DFT results

Compound	Symmetry	System	Method	Remark	Result
IrSi	Pnma	antimony diffusion by exchange with a vacancy, at a Si lattice site with a paired Si vacancy, cell axes ordered b < a < c	r2SCAN	-	Bader charge on Sb in the most stable configuration 0.73 e; magnetic moment of Sb in the lowest-energy state 0 μB; relaxation volume Ω$_{rel}$ of the lowest-energy state 3.9 Å3; closest Sb-Ir contact in the lowest-energy structure 2.55 Å; closest Sb-Si contact in the lowest-energy structure 2.75 Å
RuSi	Pm$\bar{3}$m	antimony dopant on a silicon site (Sb$_\text{Si}$)	r2SCAN	-	QTAIM atomic charge q(Sb) 0.69 e; Sb magnetic moment 0 μB; defect relaxation volume 10.1 Å3; minimum Sb-Ru distance 2.59 Å; minimum Sb-Si distance 2.98 Å
antimony interstitial in amorphous Ni$_{50}$Zr$_{50}$	-	largest interstitial voids as initial sites, relaxed, arithmetic mean over sites	r2SCAN	a learned potential made the glass	Bader charge of Sb at its equilibrium site -0.91 e; Bader volume of Sb at rest 24.6 Å3; magnetic moment on Sb at its relaxed site 0 μB; nearest-neighbour distance from Sb at its equilibrium position 2.50 Å